Simulation summary

compound; space group; system; functional; remark; result
CoSi; P2_13; C at a vacancy trap on the Co sublattice, C coordination: 2 Co + 4 Si; r²SCAN; not checked against measurements; "interstitial C–vacancy binding energy without zero-point correction (positive = attractive) 0.70 eV; binding energy Eb between the vacancy and the C interstitial (zero-point vibrations included, positive if binding is favourable) 0.73 eV"
amorphous In-Ga oxide (In:Ga = 3:1); -; O atom (bonded to 2 In and 1 Ga at 1.85 to 2.21 Å), defect-free, quenched sample 1; LAK on r2SCAN geometries; "such values missed their lab check; a learned potential made the glass"; ¹⁷O NMR quadrupolar coupling parameter C_Q 4.04 MHz
isolated slab of 8 cation layers cut parallel to the (001) plane of β-Ga2O3 (space group C2/m); -; indices based on a 12.2 × 3.0 × 5.8 Å unit cell, bare surfaces; one-shot HSE06 on r2SCAN+rVV10 orbitals and geometries; "not checked against measurements; the k-mesh can miss a band edge"; mean electron affinity χ of the two faces, referenced to the bulk conduction band minimum 6.43 eV
the reaction CNH* → NH* + C* on Al-terminated RuAl(100); -; -; rev-vdW-DF2; -; "d(C–N) at the transition state for the bond being cleaved 2.33 Å; rigid-slab imaginary frequency at the first-order saddle point, given as a positive number 246 1/cm; transition-state net Bader charge of the adsorbate -3.03 e; ZPE(TS) − ZPE(reactant state) -0.06 eV"
a-Si3N4 with 4.3 NH2/nm² and 4.3 NH/nm²; -; "reaction N-H* + Ru(tmm)(CO)3 → N-Ru(CO)3(tmm·H)* (Ru(tmm)(CO)3 = tricarbonyl(trimethylenemethane)ruthenium) at a full inhibitor layer of trichloro(propyl)silane (bound by Si(nPr)Cl3 + H* → SiC3H7Cl2* + HCl; 2.6 per nm²), less one molecule per cell,, 1.16 nm² periodic slab model"; ωB97M-V//r2SCAN+rVV10; "not checked against measurements; from a constrained structure, not a true saddle; its edge-sharing tetrahedra may be unusually reactive; one patch of a glass that a learned potential made; the slab has a lower form; the true top may be higher"; "transition-state energy referenced to the reactants at infinite separation 0.99 eV; activation energy Ea referenced to the adsorbed state 1.57 eV; transition-state energy difference between the inhibited and uninhibited surfaces (inhibited − uninhibited, each at its best site) 0.44 eV"
gas-phase ion-pair formation e⁻ + Mo(NtBu)2H → Mo(NtBu)H⁻ + NtBu⁺ (rearranged) + e⁻; -; -; PBE0-D3(BJ)//ωB97X-D3(BJ); "not checked against measurements; a ground state's spin is unsure"; 0 K thermochemical threshold energy 9.92 eV
EI fragmentation pathway NbCl + e⁻ → Nb⁺ + Cl + 2e⁻ (gas phase); -; -; CCSD(T)//ωB97X-D3(BJ); "not checked against measurements; an atom's spin-orbit lowering may be too small"; 0 K thermochemical threshold energy 11.28 eV
diamond (C); -; carbon self-interstitial (C_i), charge +1, spin 1/2, about D2 symmetry, nucleus: C with 4 C at 1.55 to 1.58 Å, 2.57 Å from the atom with the most spin, mean of 4 alike; PBEsol on HSE06 geometries; -; "isotropic HFCC for ¹³C 3.81 MHz; b(¹³C) (where A∥ = a + 2b) 0.86 MHz; spin density integrated over the atom's Voronoi cell 0.005 electrons"
polar orthorhombic HfO2; Pca2_1; titanium–vacancy complex (TiHf–VHf), ground-state structure at each charge state q; DD-r2SCAN; not checked against measurements; "trace of the relaxation volume tensor for q = -2, EF at the VBM 2.6 Å3; charge-state -2 relaxation volume, Fermi level pinned to the conduction band edge -1.0 Å3; slope of defect formation energy vs. (001) biaxial tensile strain, charge state -2, Fermi level at VBM 86 meV/%; rate of change of formation energy with axial tensile strain, stress applied along [100] only, charge -2, electron chemical potential at the valence band maximum 105 meV/%"
dissociation of adsorbed SiH2F into adsorbed SiH2 and F on Mo/Si-terminated tetragonal MoSi2(110); -; -; harmonic transition-state theory on r2SCAN+rVV10//rev-vdW-DF2; the same calculation in rev-vdW-DF2 missed its lab check on barriers; "log₁₀ of the forward rate constant kf (s⁻¹) at 200 °C 2.7; log₁₀ of the forward rate constant kf (s⁻¹) at 300 °C 4.6; log₁₀ of the forward rate constant kf (s⁻¹) at 400 °C 5.9; base-10 logarithm of the per-site reverse rate constant in s⁻¹ at 300 °C and unit coverages 5.0"
the gas-phase reaction Ir(allyl)(CO)2 + NH3 → Ir(NH2)(CO)2 + propene; -; -; transition-state theory on ωB97M-V//PBE0-D3(BJ); "not checked against measurements; the saddle lies below the separated products; the barrier from the reactants' complex may be much higher"; "log10 of the rate per molecule in s⁻¹ at a co-reactant partial pressure of 100 Pa and 200 °C -5.5; log10 of the rate per molecule in s⁻¹ at a co-reactant partial pressure of 100 Pa and 300 °C -4.1; log10 of the rate per molecule in s⁻¹ at a co-reactant partial pressure of 100 Pa and 400 °C -3.1"
InGaZnO4; P2/m; hafnium–zinc complex (HfIn–ZnGa), cation-ordered supercell, global-minimum configuration found per charge state; HSEsol; "the supercell may bias an open shell's anisotropy; not checked against measurements"; "lowest eigenvalue of the elastic dipole tensor in charge state +1, with the Fermi level at the VBM (positive for lattice expansion) 0.8 eV; middle of the three eigenvalues of the elastic dipole P, charge state q = +1, Fermi level pinned at the VBM, P > 0 for expansion 2.7 eV; highest elastic dipole principal value for the defect with charge +1, Fermi level at the top of the valence band (expansion positive) 7.5 eV"